transition-state theory on rev-vdW-DF2//r2SCAN+rVV10 gives tricarbonyl(2,3-dimethylbutadiene)ruthenium adsorbed on H-terminated Si0.5Ge0.5(100)-(2×1) (one H per dimer atom) (1.22 nm² cell, gas at 10 Pa) (remark: not checked against measurements; one random arrangement of the alloy) a common logarithm of the fraction of sites occupied by the intact molecule at equilibrium at 250 °C, disregarding reactions of -9.9.
transition-state theory on optB88-vdW//r2SCAN+rVV10 predicts that tricarbonyl(1,3-cyclohexadiene)ruthenium adsorbed on amorphous WO3 with an OH density of 4.1 nm⁻², as a model of native W oxide (1.46 nm² cell, gas at 10 Pa) (remark: not checked against measurements; one patch of a glass that a learned potential made) has a common logarithm of the fraction of sites occupied by the intact molecule at equilibrium at 250 °C, disregarding reactions of -6.2.
transition-state theory on HSE06-D3(BJ)//r2SCAN+rVV10 gives the reaction MoO2Cl2 → MoO2Cl* + Cl* at a full inhibitor layer of bis(dimethylamino)dimethylsilane (bound by SiMe2(NMe2)2 + H* → SiC4H12N* + C2H7N; 1.7 per nm²), less one molecule per cell, on amorphous HfO2 with 6.7 OH per nm² (1.19 nm² cell, gas at 10 Pa) (remark: not checked against measurements; from a constrained structure, not a true saddle; in the adsorbed product the ligand only bridges to the surface; no saddle was found; one patch of a glass that a learned potential made; the product can fall back, so it assumes a further step that takes 1 s; with estimated vibrations) a log₁₀ of the net reaction rate per surface site (s⁻¹) at 250 °C, side reactions ignored of -0.5, a log₁₀ of the net reaction rate per surface site (s⁻¹) at 400 °C, side reactions ignored of -2.7 and a log₁₀ of the net reaction rate per surface site (s⁻¹) at 550 °C, side reactions ignored of -4.7.
r2SCAN+rVV10 predicts that bis(ethylcyclopentadienyl)ruthenium adsorbed on a full inhibitor layer of FC6H4NH2 (bound by FC6H4NH2 → C6H5NF* + ½ H2; 2.5 per nm²), less one molecule per cell, on bare (0001) face of ruthenium (1.57 nm² cell) has a closest H···Ru contact, H of the molecule to Ru of the surface of 2.86 Å, a z(Ru, precursor) − z(top heavy atom, undisturbed layer) of 2.9 Å and a total Bader charge of the adsorbed molecule of 0.00 e.
r2SCAN+rVV10 predicts that the reaction HfCp2Me2 → Hf(C5H5)2Me* + Me* (HfCp2Me2 = bis(cyclopentadienyl)dimethylhafnium) at a full inhibitor layer of aniline (bound by aniline → C6H6N* + ½ H2; 2.7 per nm²), less one molecule per cell, on bare (110) face of tungsten (1.48 nm² cell) (remark: not checked against measurements) has a ΔE_rxn (separated reactants → adsorbed products) of -0.87 eV.
r2SCAN+rVV10 gives HfCl4 adsorbed on a full inhibitor layer of phenylphosphonic acid (bound by PhPO3H2 → PC6H6O3* + ½ H2; 4.7 per nm²) on bare (111) face of copper (1.48 nm² cell) a d(Hf_mol···C_inh), shortest of 3.03 Å, a z(Hf, precursor) − z(top heavy atom, undisturbed layer) of 2.4 Å and a total Bader charge of the adsorbed molecule of -0.04 e.
transition-state theory on optB88-vdW//r2SCAN+rVV10 predicts that the reaction MoCl5 → MoCl4* + Cl* at a full inhibitor layer of methanesulfonic acid (bound by MeSO3H → CH3SO3* + ½ H2; 5.6 per nm²), less one molecule per cell, on bare TiN(100) (1.78 nm² cell, gas at 10 Pa) (remark: not checked against measurements; each molecule is taken to wait as the bound ion; from a constrained structure, not a true saddle; the adsorbed precursor is ionized, so this holds only at about one per cell; the product can fall back, so it assumes a further step that takes 1 s; with estimated vibrations) has a log₁₀ of the net reaction rate per surface site (s⁻¹) at 250 °C, side reactions ignored of -0.9, a log₁₀ of the net reaction rate per surface site (s⁻¹) at 400 °C, side reactions ignored of -3.9 and a log₁₀ of the net reaction rate per surface site (s⁻¹) at 550 °C, side reactions ignored of -5.9.
rev-vdW-DF2//r2SCAN+rVV10 gives the reaction O-H* + Hf(NMe2)4 → O-Hf(NMe2)3* + HNMe2 (Hf(NMe2)4 = tetrakis(dimethylamido)hafnium) at a full inhibitor layer of (dimethylamino)trimethylsilane (bound by SiMe3(NMe2) + H* → SiC3H9* + C2H7N; 2.8 per nm²), less one molecule per cell, on wurtzite CoO(0001) with 5.7 bridging OH per nm² (a model of native cobalt oxide) (1.40 nm² cell) (remark: not checked against measurements; this method nearly closes the oxide's gap) a ΔE‡ relative to the separated reactants of -0.17 eV, an E_TS − E_IS, with the adsorbed state as initial state (IS) of 0.02 eV, a ΔE_rxn (separated reactants → adsorbed products) of -1.01 eV and a net reaction energy with reactants and products at infinite separation of -0.83 eV.
optB88-vdW//r2SCAN+rVV10 predicts that the reaction Hf(NMe2)4 → Hf(NMe2)3* + NMe2* (Hf(NMe2)4 = tetrakis(dimethylamido)hafnium) on bare β-Mo2N(001) (1.44 nm² cell) (remark: r2SCAN+rVV10 missed its lab check on barriers; its electronic state is in doubt; r2SCAN+rVV10's magnetism here may be an artefact; the saddle may be that of another motion; the slab has a lower form) has an E_TS − E_IS, with the adsorbed state as initial state (IS) of 0.73 eV and a ΔE‡ relative to the separated reactants of -2.89 eV.
transition-state theory on r2SCAN+rVV10 predicts that the reaction Cl* + RuO4 → RuO4Cl* (bound by one of its O in the place of that Cl) on (0001) surface of β-Si3N4 bearing 6.0 chlorine atoms and 6.0 NH groups per square nanometer (1.50 nm² cell, gas at 10 Pa) (remark: this method missed its lab check on sticking probabilities; a lower path may exist; the product can fall back, so it assumes a further step that takes 1 s) has a log₁₀ of the net reaction rate per surface site (s⁻¹) at 150 °C, side reactions ignored of -18.1, a log₁₀ of the net reaction rate per surface site (s⁻¹) at 250 °C, side reactions ignored of -14.6, a log₁₀ of the net reaction rate per surface site (s⁻¹) at 350 °C, side reactions ignored of -13.4 and a log₁₀ of the net reaction rate per surface site (s⁻¹) at 450 °C, side reactions ignored of -13.2.
transition-state theory on HSE06-D3(BJ)//r2SCAN+rVV10 gives the reaction SiMe3(NMe2) → SiMe3* + NMe2* (opening one of the surface's Si-O bonds; SiMe3(NMe2) = (dimethylamino)trimethylsilane) on α-cristobalite SiO2(101) surface with 4.9 OCH3 groups per nm² (1.63 nm² cell, gas at 10 Pa) (remark: r2SCAN+rVV10 missed its lab check on sticking probabilities; a higher saddle may lie on the way; a lower, reacted state exists; an unconfirmed saddle; from a constrained structure, not a true saddle; with estimated vibrations) a log10(k/s⁻¹) from the adsorbed state at 250 °C of -22.7.
transition-state theory on rev-vdW-DF2//r2SCAN+rVV10 predicts that the reaction AlCl3 → AlCl* + Cl* + Cl* at a full inhibitor layer of butanethiol (bound by BuSH → C4H9S* + ½ H2; 5.9 per nm²) on bare (110) face of molybdenum (1.54 nm² cell, gas at 10 Pa) (remark: not checked against measurements; from a constrained structure, not a true saddle; the inhibitors move aside, over an unknown barrier; the top may be a constrained point on the way into the layer; with estimated vibrations) has an Arrhenius activation energy E_a with the adsorbed state as initial state, T = 250 °C of 2.34 eV, a log10(k/s⁻¹) from the adsorbed state at 250 °C of -9.9, a log10 of the rate constant of the reverse reaction in s⁻¹ at 250 °C of -2.0 and a log10 of the one-way (forward) rate per site in s⁻¹ at 250 °C, with no reverse reaction of -18.7.
r2SCAN+rVV10 predicts that the reaction MoO2Br* + H2 → MoHO2* + HBr on hydroxylated monoclinic ZrO2(-111) slab with 4.5 bridging OH groups per square nanometre, bearing the O-H* + MoO2Br2 → O-MoO2Br* + HBr product (1.33 nm² cell) (remark: not checked against measurements; the adsorbed and transition states count from slightly different forms of the surface; the reference surface relaxed to a lower form) has an E_TS − E_IS, with the adsorbed state as initial state (IS) of 1.68 eV.
transition-state theory on r2SCAN+rVV10 predicts that the reaction [C6H6N]* + InMe3 → Me* + [C6H6N]InMe2 (InMe3 = trimethylindium) at a full inhibitor layer of aniline (bound by aniline + OH* → C6H6N* + H2O; 4.5 per nm²) on amorphous Al2O3 with 7.2×10¹⁴ OH/cm² (1.11 nm² cell, gas at 10 Pa) (remark: not checked against measurements; one patch of a glass that a learned potential made; the slab has a lower form; with estimated vibrations) has a log₁₀ of the net reaction rate per surface site (s⁻¹) at 150 °C, side reactions ignored of -22.1, a log₁₀ of the net reaction rate per surface site (s⁻¹) at 250 °C, side reactions ignored of -18.5 and a log₁₀ of the net reaction rate per surface site (s⁻¹) at 350 °C, side reactions ignored of -16.0.
optB88-vdW//r2SCAN+rVV10 gives H2 adsorbed on amorphous MoO3 with 4.1 OH per nm² (a model of molybdenum's native oxide), carrying the product of O-H* + Ru(C6H6)(chd) → O-Ru(C6H6)(chd·H)* (1.46 nm² cell) (remark: not checked against measurements; one patch of a glass that a learned potential made; the precursor's own reaction is doubtful) a non-dissociative adsorption energy (negative if bound) of -0.16 eV.